Calculated properties

DFT (r2SCAN) run on RbIn2TlSe4 (P-6m2), +1% equibiaxial strain in (10-10) finished: unit-cell parameter c = 15.79 Å, crystal density = 6.118 g cm⁻³, mean nearest-neighbour (NN) spacing = 2.927 Å, smallest first-neighbour distance of selenium = 2.774 Å, longest Se bond length in the first coordination shell = 2.811 Å, ε⊥ (normal to the (10-10) plane) = -0.796 %
hybrid DFT (HSE06) run on Be2CdZn2S5 (R3m) finished: mean atomic volume = 18.6 Å3/atom
DFT (PBEsol) run on PrPdSn (P-62m) finished: E_f = -0.88 eV/atom
HSE06+D3 run on Ga2Br4ICl (Cm) finished: calculated bandgap = 3.21 eV
vdW-DF2 run on Al2SnSe (I-42d), +3% biaxial strain in the (110) plane finished: strain energy = 11.73 meV/atom, ⟨σ∥⟩ (tension positive) = 2.085 GPa
HISS run on MgLa2Y (I-4m2) finished: mean atomic volume = 33.9 Å3/atom
BLYP run on ordered Hg0.6Zn0.4Te (I-4m2) finished: lowest zone-center optical phonon frequency (negative if imaginary) = 22.34 cm^-1
hybrid DFT (HSE06) run on Sr2Pd2Ag (C2/m) finished: mean atomic volume = 25.0 Å3/atom
PBEsol+D3 run on ordered ZnSe0.5Te0.5 (P-4m2) finished: mean atomic volume = 24.2 Å3/atom
r2SCAN+rVV10 run on BaBi2Te4 (R-3m) finished: crystal density = 6.808 g cm⁻³, mean nearest-neighbour (NN) spacing = 3.195 Å, lattice parameter a = 4.538 Å, unit-cell parameter c = 43.72 Å, average Te-site bond length (first coordination sphere) = 3.270 Å
HSE06+D3 run on HRhS2 (Pmn21) finished: longest Rh bond length in the first coordination shell = 2.368 Å
HISS run on Na3TaSe4 (I-42m) finished: calculated bandgap = 3.50 eV